Computed values

Compound & Space group & Functional & Formation energy referenced to the Pnma phases of LaInO$_3$ and LaGaO$_3$ [meV/atom] \\
\hline
ordered LaIn$_{0.75}$Ga$_{0.25}$O$_3$ & P$\bar{1}$ & r²SCAN & 17.01 \\